{"compound": "tetragonal Mn2B (dimanganese boride)", "space_group": "I4/mcm", "system": "at 6 GPa", "method": "TASK", "mean density of states in a window of roughly ±0.2 eV centred on E_F [states/eV per atom]": 0.735}
{"compound": "cubic Ag1 Al1 Pt1 Sc1", "space_group": "F-43m", "system": "in the unit cell of ScPtCuAl", "method": "PBEsol", "mean density of states in a window of roughly ±0.2 eV centred on E_F [states/eV per atom]": 0.438, "average Fermi velocity [10⁵ m/s]": 5.786, "isotropic shear modulus μ (Hill approximation) [GPa]": 48.14, "Young's modulus E in the Hill approximation [GPa]": 133.7, "elastic constant C11 [GPa]": 230.7, "elastic constant C12 [GPa]": 184.6}
{"compound": "rhombohedral S2 Se2 Sn1 W1", "space_group": "R3m", "system": "at 4.5 GPa", "method": "LDA", "mean density of states in a window of roughly ±0.2 eV centred on E_F [states/eV per atom]": 0.219}
{"compound": "cubic Mo1 Nb4 Ti1", "space_group": "F-43m", "system": "in the unit cell of TiV4Mo", "method": "HSE06", "mean density of states in a window of roughly ±0.2 eV centred on E_F [states/eV per atom]": 0.549, "isotropic shear modulus μ (Hill approximation) [GPa]": 80.40, "Young's modulus E in the Hill approximation [GPa]": 226.4, "elastic constant C11 [GPa]": 525.2, "elastic constant C12 [GPa]": 350.6, "elastic constant C44 [GPa]": 76.09}
{"compound": "tetragonal Pd1 Ta1", "space_group": "P4/nmm", "system": "+2% strain applied along the [100] axis", "method": "r2SCAN", "mean density of states in a window of roughly ±0.2 eV centred on E_F [states/eV per atom]": 0.530, "average Fermi velocity [10⁵ m/s]": 4.597, "strain energy E_s [meV/atom]": 2.172, "uniaxial tensile stress (negative in compression) [GPa]": 2.212}
{"compound": "orthorhombic As6 Mo1 Ta2", "space_group": "C222", "method": "r2SCAN", "mean density of states in a window of roughly ±0.2 eV centred on E_F [states/eV per atom]": 0.426}
{"compound": "La2RhIn4Pb2", "space_group": "I4/mmm", "method": "rMS-RPBEl", "mean density of states in a window of roughly ±0.2 eV centred on E_F [states/eV per atom]": 0.406}
{"compound": "orthorhombic Au2 In4 Lu1 Y1", "space_group": "Amm2", "method": "r2SCAN", "mean density of states in a window of roughly ±0.2 eV centred on E_F [states/eV per atom]": 0.374}
{"compound": "tetragonal Bi5 In1 Sr2", "space_group": "I4/mmm", "system": "initial structure: I4/mmm", "method": "HSE06", "mean density of states in a window of roughly ±0.2 eV centred on E_F [states/eV per atom]": 0.507}
{"compound": "rhombohedral Sb1 Si1", "space_group": "R3m", "method": "optB88-vdW", "mean density of states in a window of roughly ±0.2 eV centred on E_F [states/eV per atom]": 0.025}
{"compound": "trigonal Al1 Au6 La2", "space_group": "P-3m1", "system": "-0.8% strain applied along the [0001] axis", "method": "LDA", "mean density of states in a window of roughly ±0.2 eV centred on E_F [states/eV per atom]": 0.430}
{"compound": "orthorhombic Co3 Mo1 W2", "space_group": "Pmm2", "system": "at 6 GPa", "method": "r2SCAN+rVV10", "mean density of states in a window of roughly ±0.2 eV centred on E_F [states/eV per atom]": 1.046}
{"compound": "Zr4Cu3", "space_group": "I4/mmm", "method": "r2SCAN", "mean density of states in a window of roughly ±0.2 eV centred on E_F [states/eV per atom]": 0.616}
{"compound": "monoclinic Cu2 La1 Lu1 O5", "space_group": "Cm", "system": "+1.2% strain applied along the [010] axis", "method": "PBEsol", "mean density of states in a window of roughly ±0.2 eV centred on E_F [states/eV per atom]": 0.303, "strain energy E_s [meV/atom]": 0.871, "uniaxial tensile stress (negative in compression) [GPa]": 2.066}
{"compound": "hexagonal C2 In1 Sn1 V4", "space_group": "P-6m2", "system": "in the unit cell of V4C2SnGe", "method": "HSE06", "mean density of states in a window of roughly ±0.2 eV centred on E_F [states/eV per atom]": 0.355}
{"compound": "orthorhombic C3 Si2", "space_group": "Imma", "system": "in the unit cell of Ge2C3", "method": "MS-PBEl", "mean density of states in a window of roughly ±0.2 eV centred on E_F [states/eV per atom]": 0.273}
{"compound": "monoclinic Co7 Ga3", "space_group": "C2/m", "method": "LDA", "mean density of states in a window of roughly ±0.2 eV centred on E_F [states/eV per atom]": 1.135, "spin polarization around the Fermi energy [%]": -52.62, "maximum local spin moment [μB]": 1.518}
{"compound": "Ag2NiSn", "space_group": "P4/nmm", "method": "HSE06", "remark": "doubtful: it relaxed to a cell whose proportions differ from the given one's by over 8%", "mean density of states in a window of roughly ±0.2 eV centred on E_F [states/eV per atom]": 0.270, "isotropic shear modulus μ (Hill approximation) [GPa]": 22.76, "Young's modulus E in the Hill approximation [GPa]": 63.54, "elastic constant C11 [GPa]": 154.9, "elastic constant C12 [GPa]": 59.68, "elastic constant C13 [GPa]": 97.50}
{"compound": "hexagonal C2 Ti2 V1", "space_group": "P63/mmc", "method": "PBEsol", "mean density of states in a window of roughly ±0.2 eV centred on E_F [states/eV per atom]": 0.485}
{"compound": "orthorhombic Ti1 V5", "space_group": "Cmmm", "method": "HSE12s", "remark": "doubtful: it relaxed to a cell whose proportions differ from the given one's by over 8%", "mean density of states in a window of roughly ±0.2 eV centred on E_F [states/eV per atom]": 1.224}
{"compound": "AlB2-type hafnium diboride", "space_group": "P6/mmm", "system": "+1% strain applied along the [0001] axis", "method": "AM05", "mean density of states in a window of roughly ±0.2 eV centred on E_F [states/eV per atom]": 0.102, "strain energy E_s [meV/atom]": 1.277, "uniaxial tensile stress (negative in compression) [GPa]": 4.402}
{"compound": "cubic Rh (rhodium metal)", "space_group": "Fm-3m", "system": "under biaxial strain of +2% in the (110) plane", "method": "HSE06", "mean density of states in a window of roughly ±0.2 eV centred on E_F [states/eV per atom]": 0.911, "average Fermi velocity [10⁵ m/s]": 7.762, "strain energy E_s [meV/atom]": 19.11, "avg. in-plane stress (+ = tension) [GPa]": 11.06}
{"compound": "tetragonal FeIn2S4 (iron indium sulfide)", "space_group": "I-4", "system": "under biaxial strain of -0.5% in the (110) plane", "method": "PBEsol", "mean density of states in a window of roughly ±0.2 eV centred on E_F [states/eV per atom]": 0.522, "spin polarization around the Fermi energy [%]": -99.99, "maximum local spin moment [μB]": 3.170, "strain energy E_s [meV/atom]": 0.309, "avg. in-plane stress (+ = tension) [GPa]": -0.361}
{"compound": "hexagonal WTe2 (tungsten ditelluride)", "space_group": "P63mc", "system": "in the unit cell of PtTe2", "method": "HSE06", "remark": "doubtful: the average over energy may be far from the value at the Fermi level itself, and can even change the other way", "mean density of states in a window of roughly ±0.2 eV centred on E_F [states/eV per atom]": 0.285}